DFT results

Calculations on the rock-salt phase of AlN containing 8.33 at.% Ti (cation basis) and 8.33 at.% C (anion basis) (unstressed, disorder represented by a single Al44Ti4C4N44 quasirandom cell) with r2SCAN+rVV10 yield an effective coordination number of aluminum of 6.0, a mean Al bond length of 2.031 Å, an effective coordination number of titanium of 5.9, a mean Ti bond length of 2.068 Å, an effective coordination number of nitrogen of 6.0 and a mean N bond length of 2.033 Å.
With r2SCAN+rVV10, we obtain for co-substituted orthorhombic Hf0.5Zr0.5O2 (space group Pbcn, No. 60) with 3.12% Al occupancy of the cation sites and 1.56% H occupancy of the anion sites (unstressed, disorder represented by a single Zr16Hf15AlO63H quasirandom cell) an effective coordination number of aluminum of 5.0, a mean Al bond length of 1.900 Å, an effective coordination number of hafnium of 5.8, a mean Hf bond length of 2.080 Å, an effective coordination number of zirconium of 5.8 and a mean Zr bond length of 2.094 Å.
Calculations on Li/P co-doped rocksalt AlN with 4.17% Li and 4.17% P on the cation sites (unstressed, disorder represented by a single Al44Li2P2N48 quasirandom cell) with r2SCAN+rVV10 yield an effective coordination number of aluminum of 5.8, a mean Al bond length of 2.011 Å, an effective coordination number of phosphorus of 5.8, a mean P bond length of 1.862 Å, an effective coordination number of lithium of 6.0 and a mean Li bond length of 2.107 Å.
With r2SCAN+rVV10, we obtain for layered hexagonal (held flat) AlN with Ga on 16.7% of the cation sites and La on 16.7% of the cation sites (stress-free, one quasi-random Al32Ga8La8N48 cell) an effective coordination number of aluminum of 4.0, a mean Al bond length of 1.947 Å, an effective coordination number of gallium of 3.7, a mean Ga bond length of 1.977 Å, an effective coordination number of lanthanum of 4.5 and a mean La bond length of 2.343 Å.
With r2SCAN+rVV10, we obtain for Ca-doped zincblende AlN (6.25% cation substitution) with charge-compensating vacancies on 2.08% of the N sites (unstressed, disorder represented by a single Al45Ca3N47 quasirandom cell) an effective coordination number of aluminum of 3.9, a mean Al bond length of 1.892 Å, an effective coordination number of calcium of 3.3, a mean Ca bond length of 2.196 Å, an effective coordination number of nitrogen of 3.8 and a mean N bond length of 1.896 Å.
Calculations on rock salt Al0.67Sc0.33N with As on 8.33% of the anion sites (unstressed, disorder represented by a single Al32Sc16N44As4 quasirandom cell) with r2SCAN+rVV10 yield an effective coordination number of aluminum of 4.8, a mean Al bond length of 2.026 Å, an effective coordination number of scandium of 5.5, a mean Sc bond length of 2.210 Å, an effective coordination number of arsenic of 5.7 and a mean As bond length of 2.473 Å.
With r2SCAN+rVV10, we obtain for cation-codoped polar orthorhombic Hf0.5Zr0.5O2 containing Al (9.38% of cation sites) and V (9.38% of cation sites) (unstressed, disorder represented by a single Hf13Zr13Al3V3O64 quasirandom cell) an effective coordination number of aluminum of 4.9, a mean Al bond length of 1.909 Å, an effective coordination number of hafnium of 6.2, a mean Hf bond length of 2.106 Å, an effective coordination number of zirconium of 6.4 and a mean Zr bond length of 2.125 Å.